Crystal & Symmetry & Functional & Result \\
\hline
AuCuRb$_4$As$_2$ & C2/m & r²SCAN+rVV10 & mean Rb Bader volume 28.7 Å3; mean Cu Bader volume 23.6 Å3; mean Au Bader volume 33.3 Å3; mean As Bader volume 37.5 Å3 \\
PtMg$_3$Y$_3$Si$_2$ & P$\bar{6}$2m & r2SCAN & mean Y Bader volume 16.9 Å3; mean Mg Bader volume 6.9 Å3; mean Pt Bader volume 47.1 Å3; mean Si Bader volume 37.0 Å3 \\
TiCr$_2$LiO$_6$ & P1 & r²SCAN+U & average volume per atom 9.6 Å^3/atom \\
LaMgIrGe2 & I-4m2 & r2SCAN & resistivity–mean free path product along the worst axis 22.4 ×10⁻¹⁶ Ω m² \\